First-principles data

r2SCAN molecular dynamics run on cubic magnesia (MgO) (space group Fm-3m), recoiling O atom, single 67.5 eV recoil event, 6 Mg nearest neighbours, 184-atom supercell at 0 K, initial velocity ~3° from [111] and 53° from the vector to one of those neighbours, aimed to miss the Mg atom 3.6 Å ahead by 0.2 Å finished: number of Mg lattice sites left unoccupied = 0.00, number of O lattice sites left unoccupied = 1, number of displaced atoms remaining (interstitial, off-site or antisite) = 2, number of atoms that replaced another atom of the same element = 1, distance between the initial and final positions of the primary knock-on atom (PKA) = 2.9 angstrom